DFT results

RbK2Mg2F7 (I4/mmm) was studied in HSE06, where its calculated E_gap equals 9.0 eV.
Cl6 Pb1 Rb1 Tb1 (P3̄1c, no. 163) was studied in HSE06 (remark: 4f levels left out), where its calculated E_gap equals 5.6 eV.
Ca1 Cl1 O2 Y1 (C2/m, no. 12) was studied in HSE06, where its calculated E_gap equals 5.5 eV.
Within HSE06, Cr1 Mg2 S8 Ti3 (R3̄m, no. 166) is found to have a calculated E_gap of 1.1 eV.
Dy4O4(BO3)Cl (P21/c) was studied in HSE06 (remark: 4f levels left out), where its calculated E_gap equals 6.4 eV.
Ce1 K2 Se4 Th1 (P2/m, no. 10) was studied in HSE06, where its calculated E_gap equals 0.0 eV.
Within HSE06, SrSeF6 (Fm-3m) is found to have a calculated E_gap of 5.9 eV.
Within HSE06, C3H5CdNO2S (P212121) is found to have a calculated E_gap of 4.5 eV.